Computed values

baddeleyite-type hafnium dioxide, W–La defect pair (W_Hf–La_Hf), charge 0, spin 1/2, about C1 symmetry, nucleus: O with 1 W at 1.94 Å and 2 Hf at 2.16 to 2.17 Å, 1.94 Å from the atom with the most spin
functional: r²SCAN on HSE06 geometries
quadrupole coupling eQVzz/h of ¹⁷O: -2.66 MHz
net spin on the atom (in its Voronoi cell): 0.035 electrons

corundum (aluminium oxide), La–C defect pair (La_Al–C_Al), charge +2, spin 1/2, about C1 symmetry, nucleus: O with 3 Al at 1.79 to 1.98 Å, 2.08 Å from the atom with the most spin
functional: HSE06
remark: the sign means little, as η is near 1
quadrupole coupling eQVzz/h of ¹⁷O: 7.14 MHz
field-gradient asymmetry η: 0.95